Simulation summary

With HISS, we obtain for near-interface N_O plus H in an a-HfO$_{2}$/a-In$_{3}$GaZn$_{2}$O$_{8}$ stack (6.4 Å from interface 1 on the amorphous In$_{3}$GaZn$_{2}$O$_{8}$ side) (remark: one site in one model; shallow levels aren't counted; the passivant doesn't stay bonded at the defect; includes a wider rearrangement of the stack; a more oxidized form may be more stable; its depth differs with its charge) a q(E$_{F}$ = E$_{VBM}$), a-In$_{3}$GaZn$_{2}$O$_{8}$ of 6 e.